CoNi<sub>2</sub>TeO<sub>6</sub> in R3, strained +3% in shear between [11-20] and [0001]
functional: DFT (PBE)
remark: doubtful
density of states within about 0.2 eV of the Fermi energy: 0.213 states/eV per atom
spin polarisation in the vicinity of the Fermi level: -95.81 %
energy relative to the unstrained structure: 2.860 meV per atom

PtNiGeSi in Pmn21, +0.8% uniaxial strain along [001]
functional: DFT (PBE)
density of states within about 0.2 eV of the Fermi energy: 0.273 states/eV per atom

ordered Zr<sub>0.25</sub>Hf<sub>0.75</sub>Si in Pmm2
functional: DFT-LDA
remark: doubtful
density of states within about 0.2 eV of the Fermi energy: 0.465 states/eV per atom

RuTiS<sub>4</sub> in Cmmm, P = 10 GPa
functional: DFT (PBEsol)
density of states within about 0.2 eV of the Fermi energy: 0.600 states/eV per atom

HoAs in Fm-3m, +3% equibiaxial strain in (110), other strain components zero
functional: revTPSS
remark: not the ground state; doubtful
density of states within about 0.2 eV of the Fermi energy: 0.522 states/eV per atom
spin polarisation in the vicinity of the Fermi level: -65.30 %

LaGa<sub>2</sub> in P6/mmm, in the LaCu<sub>2</sub> lattice
functional: revPBE+D3(BJ)
density of states within about 0.2 eV of the Fermi energy: 0.446 states/eV per atom
mean Fermi velocity ⟨v<sub>F</sub>⟩: 5.420 10⁵ m/s

TaTiO<sub>4</sub> in Cmmm, biaxial ε<sub>∥</sub> = -0.75%, (100) plane
functional: DFT (PBE)
density of states within about 0.2 eV of the Fermi energy: 0.514 states/eV per atom
spin polarisation in the vicinity of the Fermi level: 55.18 %
maximum local spin moment: 0.485 μB
energy relative to the unstrained structure: 2.223 meV per atom
mean biaxial stress (tension positive): -3.833 GPa

ordered PdSe<sub>0.5</sub>Te<sub>0.5</sub> in P-6m2
functional: WC
density of states within about 0.2 eV of the Fermi energy: 0.549 states/eV per atom